At the PBEsol+D3 level, BeZn₃Te₂S₂ in C2 (remark: doubtful: it includes the strain energy of another functional's geometry) shows a mixing energy relative to BeZn₃Te₄ and BeZn₃S₄ in the I-42m structure of 38.23 meV/atom.